First-principles data

| compound | symmetry | theory | energy relative to the P63/mmc structure [meV/atom] |
|---|---|---|---|
| MgO | Pm-3n | rigid-ion Morse (force field) | 166.1 |